DFT results

crystal	symmetry	case	theory	remark	static k value	observed
SrCu2O2	I41/amd, No. 141	[110] axis strained uniaxially by -1.6%	r2SCAN	-	13	-
Sr3Al2As4	C2/c, No. 15	under 1.5 GPa	PBEsol	doubtful	17	-
CsLuSe2	P63/mmc	on the lattice of CsLuS2	r2SCAN	-	10	-
NaCaLuF6	P3, No. 143	-	PBEsol	-	9	-
calcium pyrovanadate (Ca2V2O7)	P-1, No. 2	-	r2SCAN	-	14	-
PNS	I212121, No. 24	-	LDA	-	9	-
strontium aluminum niobate (Sr2AlNbO6)	I4/m, No. 87	[110] axis strained uniaxially by -2.4%	r2SCAN	doubtful: the cell's symmetry or starting geometry may have kept it from a lower structure	26	unstrained Sr2AlNbO6 (Fm-3m): static permittivity = 19 (ceramic, at 8.3 GHz, sintered in oxygen)
Ba2Al2O5	C2/m, No. 12	-	PBEsol	-	19	-